Calculated properties

Crystal  Space group  System  Theory  Remark  Result
V3O7  Pmmn  Cl substituting for O (site 1 of 3), 1 in 28  HSE06+D3(BJ)  -  calculated energy separation between the highest filled and lowest empty states 1.643 eV; total magnetic moment per cell 5 μB; maximum local spin moment 1.755 μB
FrK2F3  P-3m1  -  PET-MAD-S 1.6 (machine-learned potential)  -  G<sub>VRH</sub> 13.17 GPa; aggregate Young's modulus Y (VRH) 34.49 GPa; second-order elastic constant C<sub>11</sub> 48.05 GPa; second-order elastic constant C<sub>12</sub> 19.27 GPa; second-order elastic constant C<sub>13</sub> 24.19 GPa; second-order elastic constant C<sub>33</sub> 40.28 GPa
cubic Ru<sub>3</sub>Ba<sub>4</sub>LiO<sub>12</sub>  Im-3m, cubic  -  v2-sregTM  not the ground state  N(E) within ~0.4 eV of E<sub>F</sub> 0.496 states/eV per atom; spin polarization near the Fermi level 51.33 %; maximum local spin moment 0.618 μB
SrPdZnGe2  I-4m2  Pt substituting for Pd, 1 in 5  r2SCAN meta-GGA  -  unit-cell parameter a 4.315 Å; cell length c 10.61 Å; mean dopant-site bond length (CN = 4) 2.532 Å; relative variation of the volume per atom -0.012 %
L12 Ni<sub>3</sub>Pt (3 1 1)  -  6.5 Å thin film  DFT (PBEsol)  -  average nearest-neighbor distance ⟨d<sub>NN</sub>⟩ 2.431 Å; distance between the top and bottom atomic planes of the slab 5.164 Å; closest atom–atom distance 2.376 Å
monoclinic ordered Ga<sub>0.375</sub>Al<sub>0.625</sub>As  Pm, monoclinic  neutral As-on-Ga antisite defect (As<sub>Ga</sub>) (site 2 of 3), cell size N<sub>atoms</sub> = 64  r2SCAN meta-GGA  -  average outward breathing displacement of the defect's nearest neighbours 0.144 Å; largest displacement of a host atom 0.163 Å
trigonal MoCrCN  P-3m1, trigonal  neutral Mo vacancy defect (Vac<sub>Mo</sub>) (next to 6 C), cell size N<sub>atoms</sub> = 32  r2SCAN meta-GGA  -  average outward breathing displacement of the defect's nearest neighbours -0.010 Å; largest displacement of a host atom 0.015 Å
ZnKP  -  (11-20) surface slab, roughly 8 Å in thickness, outermost K sites occupied by Na  N12-SX  -  electron affinity (EA) 2.58 eV
hexagonal PdVS<sub>2</sub> (11-20)  P-6m2, hexagonal  4.6 Å thin film  HSEsol  -  N(E) within ~0.2 eV of E<sub>F</sub> 0.438 states/eV per atom
orthorhombic Co<sub>6</sub>Mn<sub>5</sub>Ge  Immm, orthorhombic  neutral Mn vacancy defect (Vac<sub>Mn</sub>) (site 1 of 3), cell size N<sub>atoms</sub> = 24  r2SCAN meta-GGA  -  average outward breathing displacement of the defect's nearest neighbours -0.122 Å; largest displacement of a host atom 0.190 Å
hexagonal Al<sub>2</sub>Pt<sub>3</sub>Sr  P6/mmm, hexagonal  Si substituting for Al (Si<sub>Al</sub>), dopant: Si, 25%  HSE06 hybrid DFT  doubtful  N(E) within ~0.4 eV of E<sub>F</sub> 0.243 states/eV per atom
L12 Rh<sub>3</sub>Sc (3 1 1)  -  7.0 Å thin film  HISS  doubtful: it includes the strain energy of another functional's geometry  surface energy σ 2.33 J/m2